Simulation summary

With MS0, we obtain for a (001) film of TlCO2H (about 9 Å thick, with S for the outermost O) an ionization potential (IP) of 6.12 eV.

With HSE06, we obtain for the (0 1 0) facet of yttrium lutetium scandium oxide Y2LuScO6 in P21/c, #14 (t_film = 8.2 Å) an ionization potential (IP) of 6.52 eV.

With HLE17, we obtain for a sheet of Ge4SSe3 an ionization potential (IP) of 5.68 eV.

With HSE12s, we obtain for the (0 0 1) facet of potassium thallium chloride KTlCl4 in I41/a, #88 (t_film = 3.8 Å) an ionization potential (IP) of 8.92 eV.

Calculations on the (1 0 0) facet of Pb3S2Se in Immm, #71 (t_film = 8.4 Å) with HISS yield an ionization potential (IP) of 5.23 eV.

With MS0, we obtain for the (1 0 0) facet of palladium silver oxide PdAgO2 in C2/m, #12 (t_film = 17.2 Å) an ionization potential (IP) of 4.28 eV.

Calculations on the (11-20) facet of sodium lanthanum selenide NaLaSe2 in R-3m, #166 (t_film = 13.0 Å) with HSE06 yield an ionization potential (IP) of 5.08 eV.

With TASK, we obtain for the (0 0 1) facet of RuAsSe in P21/c, #14 (t_film = 5.7 Å) an ionization potential (IP) of 4.90 eV.

Calculations on the (100) surface of Na3LiWO5 in P-1 (10.4 Å film) with PBEsol yield an ionization potential (IP) of 3.34 eV.

With r2SCAN, we obtain for the (0 1 0) facet of lead cadmium sulfide Pb5CdS6 in C2/m, #12 (t_film = 12.3 Å) an ionization potential (IP) of 4.77 eV.

With PBEsol, we obtain for the (0 0 1) facet of barium tin fluoride BaSnF6 in Fm-3m, #225 (t_film = 4.5 Å) an ionization potential (IP) of 8.45 eV.

Calculations on a two-dimensional (2D) nanosheet of SbSeCl in P3m1, #156 (1L nanosheet) with HSE12 (remark: doubtful) yield an ionization potential (IP) of 6.40 eV.

With r2SCAN, we obtain for the (010) surface of GdNbO4 in C2/c (5.5 Å film) an ionization potential (IP) of 7.30 eV.

Calculations on the (11-20) surface of CaHgBr2 in R-3m (8.3 Å film) with PBEsol yield an ionization potential (IP) of 4.72 eV.

With HSE06, we obtain for the (1 0 0) facet of magnesium zinc oxide MgZnO2 in Pmma, #51 (t_film = 10.6 Å) an ionization potential (IP) of 6.05 eV.

Calculations on the (11-20) facet of silver gallium telluride AgGaTe2 in R3m, #160 (t_film = 4.4 Å) with r²SCAN+SOC yield an ionization potential (IP) of 5.67 eV.